DFT-PBEsol predicts that the Sr-Ag compound SrAg<sub>5</sub> (#216) has a Hill-averaged Poisson ratio of 0.384, a longitudinal sound speed in the polycrystalline material of 3.466 km s⁻¹, a S-wave velocity of the polycrystalline material of 1.505 km s⁻¹ and a Θ<sub>D</sub> (elastic) of 186.3 K.
DFT (LDA) gives CaInBr<sub>6</sub> (calcium indium bromide) (#225) a Hill-averaged Poisson ratio of 0.383.
DFT-r2SCAN predicts that Pd<sub>3</sub>Se<sub>4</sub> (palladium selenide) (#227) has a Hill-averaged Poisson ratio of 0.422, a longitudinal sound speed in the polycrystalline material of 4.050 km s⁻¹, a S-wave velocity of the polycrystalline material of 1.489 km s⁻¹ and a Θ<sub>D</sub> (elastic) of 182.6 K.
optPBE-vdW gives magnesium monoxide (MgO) (#225) a Hill-averaged Poisson ratio of 0.183, a longitudinal sound speed in the polycrystalline material of 9.575 km s⁻¹, a S-wave velocity of the polycrystalline material of 5.965 km s⁻¹ and a Θ<sub>D</sub> (elastic) of 922.0 K. In experiments on it, the Poisson's ratio is 0.18 (298 K), the longitudinal speed of sound is 9.708 km/s (rock salt, 298 K, Hill average of single-crystal elastic constants, ultrasonic pulse), the transverse speed of sound is 6.04 km/s (isotropic average) and the Debye temperature is 945 K (300 K, from elastic constants).
DFT-r2SCAN gives the W-Ru-Zn compound WRu<sub>2</sub>Zn (#225) a Hill-averaged Poisson ratio of 0.301, a longitudinal sound speed in the polycrystalline material of 5.818 km s⁻¹, a S-wave velocity of the polycrystalline material of 3.102 km s⁻¹ and a Θ<sub>D</sub> (elastic) of 427.9 K.
DFT-PBEsol predicts that Cs2NaScCl6 double perovskite (Fm-3m) (on the lattice of Cs2NaTbCl6) has a Hill-averaged Poisson ratio of 0.238, a longitudinal sound speed in the polycrystalline material of 2.949 km s⁻¹, a S-wave velocity of the polycrystalline material of 1.730 km s⁻¹ and a Θ<sub>D</sub> (elastic) of 182.9 K.
DFT-PBEsol predicts that the Ag-Cu compound Ag<sub>7</sub>Cu (#225) has a Hill-averaged Poisson ratio of 0.348, a longitudinal sound speed in the polycrystalline material of 4.094 km s⁻¹, a S-wave velocity of the polycrystalline material of 1.979 km s⁻¹ and a Θ<sub>D</sub> (elastic) of 262.6 K.
AM05 gives vacancy-ordered double perovskite cesium chlorostannate a Hill-averaged Poisson ratio of 0.262, a longitudinal sound speed in the polycrystalline material of 2.152 km s⁻¹, a S-wave velocity of the polycrystalline material of 1.223 km s⁻¹ and a Θ<sub>D</sub> (elastic) of 125.2 K.